Simulation summary

Formula	Space group	System	Functional	Remark	Result
wurtzite GaN	P63mc	Mg on Ga's site next to Zn on Ga's site, net spin 1 μB at charge -1 and 0 μB at charge -2	DD-r²SCAN	the pair isn't bound at some charges; such barriers missed their lab check, and real ones can be far lower	classical capture barrier from the configuration-coordinate curves (electron capture at charge -1) 1.04 eV; Marcus capture barrier (electron capture at charge -1) 1.72 eV; Marcus capture barrier (hole capture at charge -2) 0.28 eV
Si	-	Au_Si–O_i, overall spin moment 0 μB when the defect charge is +1, 1 μB when it is 0	HSE06	from an extrapolated curve; such barriers missed their lab check, and real ones can be far lower	classical capture barrier from the configuration-coordinate curves (electron capture at charge +1) 1.35 eV
cubic Sc2O3	-	V_Sc, 6-fold O-coordinated Sc site, mean distance 2.12 Å, total magnetic moment 1 μB for q = -2 and 0 μB for q = -3	r2SCAN	one charge is never the lowest (negative U); such barriers missed their lab check, and real ones can be far lower	classical capture barrier from the configuration-coordinate curves (electron capture at charge -2) 1.33 eV
GaP	-	V_Ga, overall spin moment 3 μB when the defect charge is 0, 2 μB when it is -1	HISS	the spin is unsure; the carrier changes its orbital on the way; from an extrapolated curve; such barriers missed their lab check, and real ones can be far lower	classical capture barrier from the configuration-coordinate curves (hole capture at charge -1) 0.37 eV
monoclinic HfO2	P2_1/c	W_i, overall spin moment 1 μB when the defect charge is -3, 0 μB when it is -4	HSE06	one charge is never the lowest (negative U); such barriers missed their lab check, and real ones can be far lower	classical capture barrier from the configuration-coordinate curves (electron capture at charge -3) 0.17 eV; Marcus capture barrier (electron capture at charge -3) 0.10 eV
β-Si3N4	P6_3/m	Ta_i, total magnetic moment 0 μB for q = -1 and 1 μB for q = -2, metastable configuration at q = -1	HISS	one charge is never the lowest (negative U); a lower electronic state was found; the same atoms are lower as another defect; such barriers missed their lab check, and real ones can be far lower	classical capture barrier from the configuration-coordinate curves (electron capture at charge -1) 0.93 eV; Marcus capture barrier (electron capture at charge -1) 0.83 eV
alpha-Al2O3	R-3c	Ga_Al–V_O, total magnetic moment 0 μB for q = +2 and 1 μB for q = +1, metastable configuration at q = +2	DD-r²SCAN	one charge is never the lowest (negative U); such barriers missed their lab check, and real ones can be far lower	classical capture barrier from the configuration-coordinate curves (hole capture at charge +1) 1.12 eV; Marcus capture barrier (hole capture at charge +1) 1.00 eV
C	Fd-3m	As_C–V_C, overall spin moment 2 μB when the defect charge is +1, 1 μB when it is 0	HSE06	the carrier changes its orbital on the way; such barriers missed their lab check, and real ones can be far lower	classical capture barrier from the configuration-coordinate curves (hole capture at charge 0) 0.74 eV; Marcus capture barrier (hole capture at charge 0) 0.67 eV
4H-SiC	P63mc	As on Si's site next to B on C's site, on the quasi-cubic site of C and the quasi-cubic site of Si, net spin 1 μB at charge +1 and 0 μB at charge 0	DD-r²SCAN	the carrier changes its orbital on the way; from an extrapolated curve; such barriers missed their lab check, and real ones can be far lower	classical capture barrier from the configuration-coordinate curves (hole capture at charge 0) 0.00 eV
InGaZnO4	P2/m	Ga on Zn's site next to W on In's site, with its cations ordered, on the In site with 6 O neighbours at a mean 2.19 Å, net spin 1 μB at charge +3 and 2 μB at charge +2	r2SCAN	the pair isn't bound at some charges; from an extrapolated curve; such barriers missed their lab check, and real ones can be far lower	classical capture barrier from the configuration-coordinate curves (electron capture at charge +3) 0.08 eV; Marcus capture barrier (electron capture at charge +3) 0.09 eV; Marcus capture barrier (hole capture at charge +2) 0.17 eV
beta-Ga2O3	-	Sr_Ga, Ga site in a shell of 6 O, mean radius 2.00 Å, charge states +1 and 0 with net moments of 2 μB and 1 μB respectively, the 0 state being metastable	HISS	the same atoms are lower as another defect; the host also self-traps holes; such barriers missed their lab check, and real ones can be far lower	classical capture barrier from the configuration-coordinate curves (hole capture at charge 0) 0.00 eV; Marcus capture barrier (hole capture at charge 0) 0.01 eV
cubic Y2O3	Ia-3	Bi_Y, 6-fold O-coordinated Y site, mean distance 2.28 Å, total magnetic moment 0 μB for q = +2 and 1 μB for q = +1	DD-r²SCAN	one charge is never the lowest (negative U); the host also self-traps holes; such barriers missed their lab check, and real ones can be far lower	classical capture barrier from the configuration-coordinate curves (hole capture at charge +1) 0.37 eV; Marcus capture barrier (hole capture at charge +1) 0.27 eV
hexagonal La2O3	-	vanadium at the lanthanum position, overall spin moment 1 μB when the defect charge is +3, 0 μB when it is +2	HSE06	the host also self-traps holes; such barriers missed their lab check, and real ones can be far lower	classical capture barrier from the configuration-coordinate curves (hole capture at charge +2) 0.08 eV
anatase (TiO2)	-	Cu_Ti, overall spin moment 5 μB when the defect charge is +2, 4 μB when it is +1	HISS	the same atoms are lower as another defect; a lower electronic state was found; a real capture probably passes through an excited state; from an extrapolated curve; such barriers missed their lab check, and real ones can be far lower	classical capture barrier from the configuration-coordinate curves (electron capture at charge +2) 1.63 eV
wurtzite AlN	P63mc	Zn on Al's site next to a vacancy of N, net spin 0 μB at charge 0 and 1 μB at charge -1	r2SCAN	such barriers missed their lab check, and real ones can be far lower	classical capture barrier from the configuration-coordinate curves (electron capture at charge 0) 0.01 eV; Marcus capture barrier (electron capture at charge 0) 0.01 eV
sinoite (Si2N2O)	-	Bi_Si, total magnetic moment 1 μB for q = -2 and 0 μB for q = -3, metastable configuration at q = -2	HISS	it has rearranged away from the named sites; one charge is never the lowest (negative U); the same atoms are lower as another defect; one vibration describes it poorly; such barriers missed their lab check, and real ones can be far lower	classical capture barrier from the configuration-coordinate curves (electron capture at charge -2) 0.16 eV; Marcus capture barrier (electron capture at charge -2) 0.00 eV
HfZrO4	Pc	W on Hf's site next to interstitial H, net spin 2 μB at charge +1 and 1 μB at charge 0, in a metastable form at charge 0	DD-r²SCAN	a lower electronic state was found; from an extrapolated curve; such barriers missed their lab check, and real ones can be far lower	classical capture barrier from the configuration-coordinate curves (electron capture at charge +1) 0.01 eV
zincblende ZnS	F-43m	H_i, overall spin moment 1 μB when the defect charge is 0, 0 μB when it is -1	r2SCAN	one charge is never the lowest (negative U); from an extrapolated curve; such barriers missed their lab check, and real ones can be far lower	classical capture barrier from the configuration-coordinate curves (hole capture at charge -1) 0.18 eV
MgO	-	Os_Mg, overall spin moment 3 μB when the defect charge is +3, 2 μB when it is +2	HISS	the carrier changes its orbital on the way; such barriers missed their lab check, and real ones can be far lower	classical capture barrier from the configuration-coordinate curves (hole capture at charge +2) 0.09 eV; Marcus capture barrier (hole capture at charge +2) 0.09 eV
tetragonal SrTiO3	I4/mcm	Os on Ti's site, net spin 2 μB at charge 0 and 1 μB at charge -1	r2SCAN	the carrier changes its orbital on the way; depends on the cell's size; may include a distortion of the host itself; such barriers missed their lab check, and real ones can be far lower	classical capture barrier from the configuration-coordinate curves (electron capture at charge 0) 0.05 eV; Marcus capture barrier (electron capture at charge 0) 0.04 eV; Marcus capture barrier (hole capture at charge -1) 1.10 eV
alpha-quartz SiO2	P3221	C on O's site next to interstitial Li, net spin 2 μB at charge +1 and 1 μB at charge 0, in a metastable form at charge +1	r2SCAN	the pair isn't bound at some charges; from an extrapolated curve; such barriers missed their lab check, and real ones can be far lower	classical capture barrier from the configuration-coordinate curves (hole capture at charge 0) 0.00 eV; Marcus capture barrier (hole capture at charge 0) 0.02 eV
bixbyite In2O3	-	N_O–H_i, total magnetic moment 1 μB for q = +3 and 0 μB for q = +2, metastable configuration at q = +2	HSE06	it has rearranged away from the named sites; one charge is never the lowest (negative U); a lower electronic state was found; the pair isn't bound at some charges; such barriers missed their lab check, and real ones can be far lower	classical capture barrier from the configuration-coordinate curves (electron capture at charge +3) 0.01 eV; Marcus capture barrier (electron capture at charge +3) 0.00 eV
InP	-	Cu_In, overall spin moment 1 μB when the defect charge is -1, 0 μB when it is -2	HISS	such barriers missed their lab check, and real ones can be far lower	classical capture barrier from the configuration-coordinate curves (electron capture at charge -1) 1.09 eV; Marcus capture barrier (electron capture at charge -1) 1.16 eV; Marcus capture barrier (hole capture at charge -2) 0.71 eV
monoclinic ZrO2	-	Au_Zr, total magnetic moment 1 μB for q = -2 and 0 μB for q = -3, metastable configuration at q = -3	HSE06	such barriers missed their lab check, and real ones can be far lower	classical capture barrier from the configuration-coordinate curves (electron capture at charge -2) 0.03 eV; Marcus capture barrier (electron capture at charge -2) 0.01 eV
CdTe	-	Zr_Cd, overall spin moment 0 μB when the defect charge is +2, 1 μB when it is +1	HSE06	such barriers missed their lab check, and real ones can be far lower	classical capture barrier from the configuration-coordinate curves (electron capture at charge +2) 0.17 eV; Marcus capture barrier (electron capture at charge +2) 0.17 eV; classical capture barrier from the configuration-coordinate curves (hole capture at charge +1) 0.41 eV; Marcus capture barrier (hole capture at charge +1) 0.36 eV
rutile SnO2	P42/mnm	Ag on Sn's site, net spin 2 μB at charge -1 and 1 μB at charge -2	HSE06	such barriers missed their lab check, and real ones can be far lower	classical capture barrier from the configuration-coordinate curves (electron capture at charge -1) 0.18 eV; Marcus capture barrier (electron capture at charge -1) 0.17 eV; classical capture barrier from the configuration-coordinate curves (hole capture at charge -2) 1.30 eV; Marcus capture barrier (hole capture at charge -2) 1.03 eV
ZnO	-	Ga_Zn–V_O, total magnetic moment 0 μB for q = +3 and 1 μB for q = +2, metastable configuration at q = +2	HISS	one charge is never the lowest (negative U); the pair isn't bound at some charges; such barriers missed their lab check, and real ones can be far lower	classical capture barrier from the configuration-coordinate curves (hole capture at charge +2) 0.24 eV
Ge	-	V_Ge–O_i, overall spin moment 0 μB when the defect charge is 0, 1 μB when it is -1	HISS	from an extrapolated curve; such barriers missed their lab check, and real ones can be far lower	classical capture barrier from the configuration-coordinate curves (hole capture at charge -1) 0.27 eV
h-BN	-	O_N, overall spin moment 0 μB when the defect charge is +1, 1 μB when it is 0	r2SCAN	from an extrapolated curve; such barriers missed their lab check, and real ones can be far lower	classical capture barrier from the configuration-coordinate curves (electron capture at charge +1) 0.04 eV; Marcus capture barrier (electron capture at charge +1) 0.08 eV; Marcus capture barrier (hole capture at charge 0) 1.65 eV